First-principles data

| Formula | Symmetry | System | Method | Remark | Result |
|---|---|---|---|---|---|
| intermetallic LaNb2Al4(100) surface | I4/mmm, #139 | film 3.5 angstroms in thickness | HSE | doubtful: it includes the strain energy of another functional's geometry | surface formation energy 1.82 J m-2 |
| cubic Hf3N4 | I-43d | La substituting for Hf, 1 in 12 | DFT-LDA | doubtful: it includes the strain energy of another functional's geometry | energy of substitution 3.92 eV |